Computed values

Calculations on triclinic GaAl2PSbAs (P1, No. 1) with MACE-MPA-0+D3(BJ) (machine-learned potential) yield an E_form of -0.32 eV per atom.